Calculated properties

| formula | space group | system | theory | result |
|---|---|---|---|---|
| RbCuZnTe2 | No. 119 | - | r2SCAN+rVV10 | D_calc 5.65 g/cm3; E_compound − E_competing phases 21 meV/atom; E_coh per atom 2.97 eV/atom |
| Ta17Mo18CuC18 | No. 156 | no spin | r2SCAN | D_calc 11.97 g/cm3; E_coh per atom 7.35 eV/atom; electronic density of states at the Fermi level N(EF) 0.314 per eV per atom |